Q: What does HSE06 give for Tl₂Co(H₂P₂O₇)₂·2H₂O (space group P1̄)?
A: The ε_inf is 2.59, the refr. index is 1.61, the refractive index anisotropy (Δn) is 0.036, the reflectance in the transparent region below the gap is 0.054 and the α_el is 30.7 Å³ per formula unit.